Fe5CoPdPt3 (Pmm2) by GGA-PBEsol → mean atomic volume 13 Å³/atom
SrPd4Si4(101) surface (I4/m), 8.0 Å thick film by r2SCAN meta-GGA → vacuum work function 4.5 eV
SrAu3Sn3 (Pmmn), neutral gold vacancy (7-fold site), periodic cell with 28 atoms by r2SCAN meta-GGA → density of states N(E) averaged over approximately E_F ± 0.4 eV 0.331 states/eV per atom
KTe (dipotassium ditelluride) (P63/mmc), (11-20) face, 5.6 Å thick film by DFT-LDA (remark: doubtful: it includes the strain energy of another functional's geometry) → surface formation energy 0.3 J/m2
W4Mo3CrC8 (Amm2), neutral molybdenum vacancy (site 3 of 3), periodic cell with 32 atoms by GGA-PBEsol → density of states N(E) averaged over approximately E_F ± 0.4 eV 0.309 states/eV per atom
B2 ruthenium aluminide (Pm-3m), scandium substituting for ruthenium, sublattice concentration 1/16 by HSE06 hybrid DFT → density of states N(E) averaged over approximately E_F ± 0.4 eV 0.505 states/eV per atom
Sn2Si4CGe5 (R3), neutral silicon vacancy (next to 4 Ge), 24-atom supercell, referenced to the pure elements by BEEF-vdW (remark: doubtful: it includes the strain energy of another functional's geometry) → energy of formation 0.4 eV
Ca2Cu2Ga (C2/c), (010) surface, 11.1 Å film by HSE12s → vacuum work function 3.1 eV
In7NP6 (Imm2) by r2SCAN meta-GGA → length of lattice vector a 4.084 Å, unit-cell edge length b 28.74 Å, c 5.738 Å
Y4HfC3N2 (Cm) by TPSS (remark: doubtful: it includes the strain energy of another functional's geometry) → formation energy -1.0 eV atom⁻¹
MgZrPdAg (F-43m) by TM → density of states N(E) averaged over approximately E_F ± 0.2 eV 0.790 states/eV per atom, avg. Fermi velocity v_F 3.908 10⁵ m/s
CsSrBiBr6 (P312), neutral bromine vacancy, periodic cell with 27 atoms by EV93 → total spin magnetic moment of the cell 1.001 μ_B, maximum local spin moment 0.431 μ_B
NbRh3 (Pm-3m), Al substituting for Rh, 4.17% Al by GGA-PBEsol → density of states N(E) averaged over approximately E_F ± 0.4 eV 0.596 states/eV per atom
MgCd6ZnSe8 (P-42m), Te substituting for Se (next to 3 Cd and 1 Mg), 1 in 16 by r2SCAN+D4 → energy of substitution 0.6 eV
Y3AlO (Pm-3m), lutetium substituting for yttrium, sublattice concentration 1/24 by BEEF-vdW → energy of substitution 0.2 eV
Ca2MgNi2 (Immm), (100) surface, 8.3 Å film by HSE06 hybrid DFT → theoretical bandgap 0.0 eV
Mg5S3TeSe (Imm2) by GGA-PBEsol → mean atomic volume 20 Å³/atom
ordered ZnSe0.5Te0.5 (R3m) by mTASK → theoretical largest spacing between adjacent energy levels near the Fermi level 1.923 eV, theoretical energy gap between occupied and unoccupied states 1.923 eV; vs measured: ZnSe0.5Te0.5 (alloy, F-43m): band gap 2.12 eV
Y2ScInN4 (Pmm2), phosphorus substituting for nitrogen (next to 3 In, 2 Sc and 1 Y), sublattice concentration 1/16 by HSE06 hybrid DFT → theoretical largest spacing between adjacent energy levels near the Fermi level 1.260 eV, theoretical energy gap between occupied and unoccupied states 1.260 eV
ordered Sn0.8Ge0.2Se (I4) by r2SCAN meta-GGA → length of lattice vector a 9.421 Å, c 6.038 Å
SrIn6Ga2 (P4/mmm), neutral hydrogen interstitial, 36-atom supercell, referenced to the pure elements by r2SCAN+D3(BJ) (remark: doubtful: it includes the strain energy of another functional's geometry) → energy of formation 0.6 eV
Ge3NO4F3 (R3) by HSEsol → spectral reflectance at 589 nm 8.965 %, real refractive index (589 nm) 1.855, optical constant k at λ = 589 nm 0.000, real refractive index (193 nm) 1.964, optical constant k at λ = 193 nm 0.759
La2ZnSi (P21/m) by r2SCAN+SOC → theoretical bandgap 0.0 eV
TaNb4Ga3 (I4/mcm), (101) surface, 11.3 Å film by GAM (remark: doubtful: it includes the strain energy of another functional's geometry) → surface formation energy 2.6 J/m2